DFT results

PBEsol gives orthorhombic Hf3Nb2WN6 (No. 65) (under an applied pressure of 20 GPa) an a of 4.343 Å, a lattice parameter b of 13.00 Å, a cell length c of 4.347 Å, a volumetric mass density of 13.39 g/cm3, an average distance from each atom to its closest neighbor of 2.160 Å and a shortest bond length from N to its first coordination sphere of 2.141 Å. rev-vdW-DF2 predicts that Ti2VS2Se4 (P3m1) has an a of 3.420 Å, a cell length c of 17.81 Å, a volumetric mass density of 4.847 g/cm3 and an average distance from each atom to its closest neighbor of 2.472 Å.